{"compound": "tetragonal Ir4Rh4Ni", "space_group": "I4/mmm, no. 139", "method": "PBEsol", "density of states within about 0.2 eV of the Fermi level [states/eV per atom]": 1.219, "shear modulus (Hill average) [GPa]": 183.9, "Young's modulus (Hill average) [GPa]": 465.1, "elastic constant C11 [GPa]": 601.1, "elastic constant C12 [GPa]": 162.0, "elastic constant C13 [GPa]": 233.2}
{"compound": "BeZnS2", "space_group": "Pna21", "system": "(100) surface, 12.4 Å film", "method": "LDA", "ionization potential [eV]": 6.40}
{"compound": "tetragonal LaInO(100)", "space_group": "P4/nmm, no. 129", "system": "slab thickness = 4.0 Å", "method": "r2SCAN", "remark": "doubtful", "density of states within about 0.2 eV of the Fermi level [states/eV per atom]": 0.517}
{"compound": "tetragonal BaLaBi", "space_group": "I4/mmm, no. 139", "system": "neutral La self-interstitial (La_i), 30-site supercell, all Δμ = 0 relative to the elemental phases", "method": "r2SCAN+SOC", "remark": "doubtful: it includes the strain energy of another functional's geometry", "formation energy [eV]": 2.01}
{"compound": "tetragonal HfNi2B2(100)", "space_group": "I4/mmm, no. 139", "system": "slab thickness = 5.1 Å", "method": "PET-OMat-S (machine-learned potential)", "surface energy [J/m2]": 2.75}
{"compound": "tetragonal RaHN", "space_group": "I4mm, no. 107", "system": "C dopant on a N site (C_N), 1/8 substitution", "method": "rSCAN", "remark": "doubtful: it includes the strain energy of another functional's geometry", "substitution energy [eV]": 3.36}
{"compound": "tetragonal Ni4Cu3Al(100)", "space_group": "I4/mmm, no. 139", "system": "slab thickness = 9.0 Å", "method": "HSE12s", "theoretical band gap [eV]": 0.00}
{"compound": "orthorhombic Sc6NiZn5", "space_group": "Cmmm, no. 65", "system": "neutral antisite Zn on the Sc sublattice (Zn_Sc) (next to 1 Ni, 6 Sc and 7 Zn), 36-site supercell, all Δμ = 0 relative to the elemental phases", "method": "HSE06", "remark": "doubtful: it includes the strain energy of another functional's geometry", "formation energy [eV]": 0.71}
{"compound": "MoSi2-type Au2Al", "space_group": "I4/mmm", "system": "(101) surface, 15.6 Å film", "method": "MS0", "remark": "doubtful: it includes the strain energy of another functional's geometry", "surface energy [J/m2]": 1.41}
{"compound": "monoclinic SrZn2F6", "space_group": "C2/m, no. 12", "method": "HISS", "theoretical band gap [eV]": 7.98}
{"compound": "ScTi2Al4", "space_group": "I4/mmm", "system": "Zr substituting for Ti, 1 in 8", "method": "r2SCAN", "substitution energy [eV]": 0.25}
{"compound": "monoclinic Hg4BiS2Cl5", "space_group": "P21, no. 4", "system": "Cd dopant on a Hg site (Cd_Hg) (site 2 of 4), 1/8 substitution", "method": "HSE06", "remark": "doubtful: it includes the strain energy of another functional's geometry", "substitution energy [eV]": -0.95}